DFT results

a Si dangling bond (backed by two N and one O) with added SH near the interface of Si2N2O on Si(001), 3.4 Å into the amorphous Si2N2O from interface 2 | HSE06 (remark: one site in one model; the site was built around H, so may be tight; a lower structure may be missing; its depth differs with its charge; not checked against measurements) | passivation reaction energy (negative if exothermic) exchanging atoms with orthorhombic S8 and H2 molecules (Fermi level at mid-gap of Si) 1.28 eV | reaction energy ΔE of defect + H₂S → passivated defect + 1/2 H₂ (Fermi level at Si midgap, negative when exothermic) 1.71 eV
Si dangling bond (backed by two C and one N) with added SH near the interface of nitrided SiO2 on 4H-SiC(11-20), depth 0.7 Å in 4H-SiC, interface 1 | r2SCAN (remark: one site in one model; the site was built around H, so may be tight; a lower structure may be missing; its depth differs with its charge; not checked against measurements) | passivation reaction energy (negative if exothermic) exchanging atoms with orthorhombic S8 and H2 molecules (Fermi level at mid-gap of 4H-SiC) -1.95 eV | ΔE_pass for H₂S → 1/2 H₂ passivation (exothermic < 0), E_F at midgap of 4H-SiC -1.67 eV